DFT results

α-cristobalite SiO2(101) surface with 4.9 single silanol groups per nm², band of the O-H stretch of OH bonded to Si (the higher in wavenumber of 2 such; one mode per cell) at the reacting site before the step O-SiH2I* + H2O → O-SiH2(OH)* + HI (earlier: SiH2I2 binds at O-H and loses I as HI), 1.6 nm² per periodic cell by r²SCAN+rVV10 → avg. bond length (stretching bonds) 0.960 Å, Cartesian IFC between the bonded atoms in the bond direction 50.4 eV/Å²
clean Si(111)-2×2 with adatoms, band of the antisymmetric Si-H stretch of SiH2 bonded to Cl and Si (one mode per cell) at the reacting site after the step SiH2Cl2(g) → SiH2Cl* + Cl* (at an adatom and the nearest rest atom (bare Si and bare Si)), 1.5 nm² cell by r²SCAN+rVV10 (remark: the product may have lower forms) → avg. bond length (stretching bonds) 1.483 Å, Cartesian IFC between the bonded atoms in the bond direction 16.8 eV/Å²